{"compound": "Al3BaSi", "space_group": "I4mm", "method": "SCAN", "density of states within about 0.2 eV of the Fermi level [states/eV per atom]": 0.309}
{"compound": "SnHg4S4Te", "space_group": "R3m", "method": "optB86b-vdW", "density of states within about 0.2 eV of the Fermi level [states/eV per atom]": 0.258}